DFT results

- Ru(tmm)(CO)3* → Ru(CO)3* + tmm* on Ru(10-15) precovered with 11.8 H per nm², 1.69 nm² cell, tmm: trimethylenemethane: RPBE//rev-vdW-DF2 energy of the transition state relative to the gas-phase reactant 0.49 eV
- reaction Mo((CH3)3CN)2Cl2* → Mo(CH3C(CH2)(CH3)N)((CH3)3CN)Cl2* + H* on Mo(110) precovered with 14.3 Zn per nm², simulation cell of 1.75 nm² in the surface plane: rev-vdW-DF2 (remark: this method missed its lab check on clean surfaces' barriers) energy of the transition state relative to the gas-phase reactant 0.34 eV
- IrCl3* → IrCl2* + Cl* on Ir(111) precovered with 21.3 B/nm², simulation cell of 1.03 nm² in the surface plane: rev-vdW-DF2 (remark: this method missed its lab check on clean surfaces' barriers; the barrier may be too high, as the path starts above the reactants' lowest state; the saddle has no imaginary mode on a rigid slab; the surface itself rearranges; the search may have missed a lower arrangement of the layer) energy of the transition state relative to the gas-phase reactant -5.33 eV
- reaction Rh(acac)(cod)* → Rh(cod)* + acac* on Rh(211) precovered with 7.9 NH per nm², 1.78 nm² cell, acac: acetylacetonate, cod: 1,5-cyclooctadiene: rev-vdW-DF2 (remark: this method missed its lab check on clean surfaces' barriers; any barrier to entering the layer is left out) energy of the transition state relative to the gas-phase reactant -0.36 eV